formula  space group  system  theory  remark  result
monoclinic HfO2  P21/c  S on O's site next to Zr on Hf's site, charge +2, on the O site with 3 Hf at 2.04 to 2.14 Å, atom: S with 1 O at 1.71 Å, 1 Zr at 2.50 Å and 4 Hf at 2.51 to 3.34 Å, part of the defect  PBEsol ΔSCF on r²SCAN geometries  such values missed their lab check, which had only other elements  core-level S 2p binding-energy shift (relative to S on O's site at charge 0) 2.96 eV
4H-SiC  P63mc  B on Si's site next to S on C's site, 4H polytype, charge +1, on the Si site with 4 C at 1.88 to 1.89 Å and the C site with 4 Si at 1.88 to 1.90 Å, atom: S with 1 B at 2.07 Å and 3 Si at 2.18 to 2.19 Å, part of the defect  HSE06 ΔSCF on r²SCAN geometries  such values missed their lab check, which had only other elements  core-level S 2p binding-energy shift (relative to S on C's site at charge +2) -0.76 eV
diamond-cubic Ge  -  S-vacancy complex, at the measured lattice, charge 0, atom: S with 3 Ge at 2.42 Å, part of the defect  PBEsol ΔSCF on r²SCAN geometries  such values missed their lab check, which had only other elements; the ground state's spin is unsure; one k-point can split like atoms by about 0.3 eV; less sure, as charge may have moved towards the hole  core-level S 2p binding-energy shift (relative to S on Ge's site at charge 0) 0.26 eV
2H-MoS2  #194  substitutional Nb on the Mo site neighboring the H interstitial, 2H polytype, at the measured lattice, charge 0, atom: S with 1 H at 1.36 Å, 2 Mo at 2.38 Å and 1 Nb at 2.42 Å, 1.4 Å from the defect  r²SCAN ΔSCF  such values missed their lab check, which had only other elements  core-level S 2p binding-energy shift (relative to the perfect crystal) 1.54 eV; initial-state part of the S 2p shift (relative to the perfect crystal) 1.22 eV; final-state (screening) part of the S 2p shift (relative to the perfect crystal) 0.32 eV
sphalerite (ZnS)  -  substitutional N on the S site, charge -1, atom: S with 4 Zn at 2.32 to 2.42 Å, 3.7 Å from the defect  PBEsol ΔSCF on r²SCAN geometries  such values missed their lab check, which had only other elements  core-level S 2p binding-energy shift (relative to the perfect crystal) -0.45 eV